Computed values

## rhombohedral LaAlO3 (R-3c), interstitial Mo
HSE06 results
remark: a lower state may be missing; less sure for a partly filled d or f shell; r2SCAN misplaces the host's 4f levels; the host's gap may be too narrow; this method missed its lab check
(1+/2+) defect level above the top of the valence band: 3.10 eV
(1+/2+) defect level below the bottom of the conduction band: 2.38 eV
(0/1+) defect level above the top of the valence band: 3.78 eV
(0/1+) defect level below the bottom of the conduction band: 1.70 eV
(1−/0) defect level above the top of the valence band: 4.71 eV
(1−/0) defect level below the bottom of the conduction band: 0.77 eV

## In3AlAs4 (P-43m), Ir substituting for Al, an ordered alloy
r²SCAN+rVV10 with HSE06 band edges results
remark: spin-orbit coupling matters here, and is left out; less sure for a partly filled d or f shell
(1+/2+) defect level above the top of the valence band: 0.34 eV
(1+/2+) defect level below the bottom of the conduction band: 0.70 eV
(0/1+) defect level above the top of the valence band: 0.69 eV
(0/1+) defect level below the bottom of the conduction band: 0.35 eV

## bixbyite In2O3 (Ia-3), Se substituting for O, net spin 0 μB at charge +2 and 1 μB at charge +1
HISS results
remark: one charge is never the lowest (negative U); this method missed its lab check
(1+/2+) defect level above the top of the valence band: 2.59 eV
(1+/2+) defect level below the bottom of the conduction band: 0.95 eV

## a vacancy of Mo beside O on Te's site in free-standing monolayer 2H-MoTe2
r²SCAN+rVV10 results
remark: such values missed their lab check
(2−/1−) defect level above the top of the valence band: 1.36 eV
(2−/1−) defect level below the bottom of the conduction band: -0.19 eV
ε(-1/-2) − E_vac: -3.72 eV

## sapphire (Al2O3), Mg substituting for Al, net spin 2 μB at charge +1 and 1 μB at charge 0
HISS results
remark: this method missed its lab check
(0/1+) defect level above the top of the valence band: 0.75 eV
(0/1+) defect level below the bottom of the conduction band: 8.69 eV

## C (Fd-3m), Se on a lattice site, net spin 0 μB at charge 0 and 1 μB at charge -1, in a metastable form at charge 0
DD-r²SCAN results
(1−/0) defect level above the top of the valence band: 5.33 eV
(1−/0) defect level below the bottom of the conduction band: 0.26 eV

## Zn4SeS3 (P-43m), F interstitial defect, an ordered alloy
HSE06 results
remark: a lower state may be missing; the host's gap may be too narrow; this method missed its lab check
(1−/1+) defect level above the top of the valence band: 0.45 eV
(1−/1+) defect level below the bottom of the conduction band: 2.59 eV

## 4H-SiC, Si-on-C antisite adjacent to an O interstitial defect, on the hexagonal site of C, net spin 1 μB at charge -1 and 0 μB at charge -2
HISS results
remark: one charge is never the lowest (negative U); this method missed its lab check
(2−/1−) defect level above the top of the valence band: 2.62 eV
(2−/1−) defect level below the bottom of the conduction band: 1.06 eV

## Ga3AlP4 (P-43m), Cu substituting for Ga, an ordered alloy
r²SCAN with HSE06 band edges + a polaron self-interaction correction results
remark: less sure for a partly filled d or f shell; may be too deep; this method missed its lab check
(2−/1−) defect level above the top of the valence band: 1.15 eV
(2−/1−) defect level below the bottom of the conduction band: 1.14 eV

## alpha-quartz SiO2 (P3221), Hf on Si's site next to interstitial Na, net spin 0 μB at charge +1 and 1 μB at charge 0
HSE06 results
remark: one charge is never the lowest (negative U)
(0/1+) defect level above the top of the valence band: 6.84 eV
(0/1+) defect level below the bottom of the conduction band: 0.98 eV

## monoclinic HfO2, Sr substituting for Hf adjacent to the O vacancy, in its lowest form at each charge
DD-r²SCAN results
remark: not checked against measurements
(2−/1−) defect level above the top of the valence band: 5.49 eV
shift per unit pressure of the (-1/-2) defect level measured from the valence band edge, ET − EV: 17 meV/GPa
pressure derivative of the (-1/-2) level depth below the conduction-band minimum: -9 meV/GPa

## β-Si3N4 (P63/m), C on N's site next to a vacancy of N, on the N site with 3 Si neighbours at a mean 1.74 Å and the N site with 3 Si neighbours at a mean 1.74 Å, net spin 0 μB at charge -2 and 1 μB at charge -3
DD-r²SCAN results
remark: the pair isn't bound at some charges
(3−/2−) defect level above the top of the valence band: 6.17 eV
(3−/2−) defect level below the bottom of the conduction band: 0.78 eV

## C-type Sc2O3, H substituting for O
r²SCAN with HSE06 band edges results
remark: the host's gap may be too narrow; this method missed its lab check
(0/1+) defect level above the top of the valence band: 4.91 eV
(0/1+) defect level below the bottom of the conduction band: 0.78 eV

## an extra Ti atom in amorphous Si4O5N2, mean over cells' lowest sites
r2SCAN results
remark: not checked against measurements; a learned potential made the glass; charge or spin leaves the guest in some cells
(2+/3+) defect level above the top of the valence band: 0.17 eV
(1+/2+) defect level above the top of the valence band: 1.44 eV

## c-BN, Be substituting for B adjacent to a H interstitial defect, in its lowest form at each charge
r2SCAN results
remark: the pair may not be bound; not checked against measurements
(2−/0) defect level above the top of the valence band: 4.34 eV
shift per unit pressure of the (0/-2) defect level measured from the valence band edge, ET − EV: 8 meV/GPa
pressure derivative of the (0/-2) level depth below the conduction-band minimum: -5 meV/GPa

## interstitial Ag atom in a-SiO2 with an OH:Si ratio of 1:6, mean over cells' lowest sites
PBEsol on r²SCAN geometries results
remark: not checked against measurements; the glass is a bond-switching model; an electronic state is unsure; inside a band
(1+/2+) defect level above the top of the valence band: -0.81 eV

## BiSbTe3 (P2/m), Sn substituting for Sb, an ordered alloy
DD-RSH-CAM + a hydrogenic model with r²SCAN's band mass results
remark: an unsure finite-size correction; spin-orbit coupling matters here, and is left out; this method missed its lab check
(1−/0) defect level above the top of the valence band: 0.00 eV
(1−/0) defect level below the bottom of the conduction band: 0.47 eV

## monoclinic ZrO2 (P21/c), Ag on Zr's site, net spin 0 μB at charge -1 and 1 μB at charge -2
HISS results
remark: this method missed its lab check
(2−/1−) defect level above the top of the valence band: 2.40 eV
(2−/1−) defect level below the bottom of the conduction band: 3.74 eV

## beta-Ga2O3, Ge substituting for Ga adjacent to Mg substituting for Ga, in its lowest form at each charge
DD-r²SCAN results
remark: not checked against measurements
(0/1+) defect level above the top of the valence band: 1.13 eV
shift per unit pressure of the (+1/0) defect level measured from the valence band edge, ET − EV: -11 meV/GPa
pressure derivative of the (+1/0) level depth below the conduction-band minimum: 55 meV/GPa

## 2H-MoSe2, Ag substituting for Mo
HSE06 results
remark: less sure for a partly filled d or f shell
(1−/0) defect level above the top of the valence band: 0.63 eV
(1−/0) defect level below the bottom of the conduction band: 0.78 eV

## freestanding 1T-SnS2 monolayer with one Cr adatom
dielectric-dependent range-separated hybrid r²SCAN results
remark: the adatom has sunk in, nearly as a split interstitial; such values missed their lab check
(0/1+) defect level above the top of the valence band: 1.88 eV
(0/1+) defect level below the bottom of the conduction band: 1.71 eV
ε(+1/0) − E_vac: -6.15 eV

## GaAl3P4 (P-43m), Si on Al's site, an ordered alloy
DD-RSH-CAM + a hydrogenic model with r²SCAN's band mass results
remark: this method missed its lab check
(0/1+) defect level above the top of the valence band: 2.31 eV
(0/1+) defect level below the bottom of the conduction band: 0.15 eV

## cubic Y2O3 (Ia-3), Al on Y's site next to Hf on Y's site, in its lowest form at each charge
r2SCAN results
remark: one charge would lose its carrier to a band; not checked against measurements
(1−/0) defect level above the top of the valence band: 4.73 eV
shift per unit pressure of the (0/-1) defect level measured from the valence band edge, ET − EV: 79 meV/GPa
pressure derivative of the (0/-1) level depth below the conduction-band minimum: -51 meV/GPa

## adsorbed gold atom on freestanding single-layer WSe2 (2H phase) under a biaxial tensile strain of 2%
dielectric-dependent range-separated hybrid r²SCAN results
remark: such values missed their lab check
(0/1+) defect level above the top of the valence band: 0.47 eV
(0/1+) defect level below the bottom of the conduction band: 1.82 eV
ε(+1/0) − E_vac: -5.38 eV
(1−/0) defect level above the top of the valence band: 1.94 eV
(1−/0) defect level below the bottom of the conduction band: 0.35 eV
ε(0/-1) − E_vac: -3.91 eV